cubic PtNa2H6 in Fm-3m, cubic, (110) facet, film 5.1 angstroms in thickness | DFT-PBEsol | ionization potential: 6.04 eV